Computed values

| crystal | case | functional | remark | IR band intensity per simulation cell (sum over both field directions parallel to the surface) [km/mol] |
|---|---|---|---|---|
| a-SiO2 (4.1 OH/nm²) | band of the bend of OH bonded to Si (mixed with the antisymmetric Si-O stretch of O bonded to two Si; the lower in wavenumber of 2 such; one mode per cell) at the reacting site before the step O-H* + O-SiMe2(NMe2)* → (O)2SiMe2* + HNMe2 (earlier: SiMe2(NMe2)2 binds at O-H and loses NMe2 as HNMe2), computational cell 1.5 nm² in area | DFT-PBEsol | not checked against measurements; one small patch, and a learned potential made the glass; rough, from few k-points | 67 |